First-principles data

Formula; Case; Functional; Remark; Result
W at the Σ5 (001) twist grain boundary in fcc Rh; 1.38 solute atoms per nm²; RPBE; the same calculation in r2SCAN missed its lab check; segregation energy at the most favorable segregation site, referenced to the lowest-energy bulk Rh site (negative means segregation is favorable) -0.16 eV
P diffusion along the Si-terminated 3C-SiC(111)/Rh(111) coincidence interface; matched at 4:3 surface cells, rotated by 30°, SiC strained by 0.7% and 0.7%; DFT-r2SCAN; "this method missed its lab check; an idealized interface"; segregation energy from the energetically most favorable site in bulk rhodium (negative if exothermic) -0.68 eV